Computed values

rutile SnO2 (P42/mnm), O-site N, charge 0, spin 1/2, about C2v symmetry, nucleus: N with 3 Sn at 2.10 to 2.11 Å, part of the defect and with the most spin; HSE06; ¹⁴N isotropic hyperfine coupling constant 31.2 MHz; ¹⁴N anisotropic hyperfine constant b (A∥ = a + 2b) 41.5 MHz; ¹⁴N NQCC 4.35 MHz; asymmetry parameter η 0.11; net spin within the atom's Voronoi cell 0.939 electrons; atomic s spin population ρs (PAW sphere) 0.023 electrons
unfunctionalized Cu2O(111), ordered monolayer of the thiol C11H25NS (R-SH → RS* + H*, R = 11-aminoundecyl, H* on a surface anion); r2SCAN+rVV10 on rev-vdW-DF2 geometries (remark: this kind of calculation missed its lab check; a non-stoichiometric surface may be more stable; at one density or more, the molecules pull a cation off the surface, and may etch it; at one density or more, includes a rearrangement of the surface); energetically most favourable coverage on a per-molecule basis, of 3.23 and 4.84 4.84 molecules/nm²
ZnTe (F-43m), interstitial H; r2SCAN+rVV10; Bader charge on H for defect charge state q = +1 -0.24 e; Bader charge on H for defect charge state q = -1 -0.46 e
interstitial O2 molecule in amorphous In-Ga-Zn oxide (In:Ga:Zn = 3:1:2), cavity-adjacent site, triplet η¹-O2 on Zn when q = 0, r(Zn–O) = 2.45 Å, terminal O not metal-coordinated; HSE06 (remark: a learned potential made the glass; not checked against measurements, and a related check on crystals missed; one site in one model; includes a lasting rearrangement of the glass); Ec − ε(-1/0) 0.23 eV; Ec − ε(-2/-1) 0.26 eV
dissociation AlH(Me-amd)* → AlH* + Me-amd* on the Al/Ni-terminated NiAl(110) surface, Me-amd: N,N'-dimethylacetamidinate; r2SCAN+rVV10//rev-vdW-DF2 (remark: the same calculation in rev-vdW-DF2 missed its lab check; the saddle has no imaginary mode on a rigid slab); transition-state energy relative to the adsorbed reactant 1.46 eV
AlMe2Cl adsorbed on bare β-Si3N4(10-10), coverage 0.76 per nm², reacted: split into AlCH3 (on N), CH3 (on Si) and Cl (on Si), 1 Al-C and 1 Al-Cl bonds opened; r2SCAN+rVV10; min. d(Al–N), adsorbate Al to surface N 1.84 angstrom; min. d(Cl–Si), adsorbate Cl to surface Si 2.06 angstrom; min. d(C–Si), adsorbate C to surface Si 1.84 angstrom
L12 InAg3, after r2SCAN structural relaxation; r2SCAN + Boltzmann transport with a constant mean free path (remark: not checked against measurements); three-axis average of the transverse orbital MR at a field-mean free path product of 100 T nm 1.5 %; three-axis average of the transverse orbital MR at a field-mean free path product of 1000 T nm 38 %; orbital Δρ∥/ρ0 averaged over three axes at Bℓ = 100 T·nm 1.1 %; orbital Δρ∥/ρ0 averaged over three axes at Bℓ = 1000 T·nm 26 %
F_O defect in a-In-Ga-Zn-O with a cation ratio of In:Ga:Zn = 2:1:3, O site with Ga–O = 1.89 Å and In–O = 2.09, 2.19 Å before defect formation, EF = E_CBM, chemical potentials from ½F2 and ½O2; r2SCAN (remark: a learned potential made the glass; not checked against measurements; one site in one model; may include the glass's own relaxation; in a larger cell the conduction band may take its electrons); formation energy of the defect in the -1 charge state 1.10 eV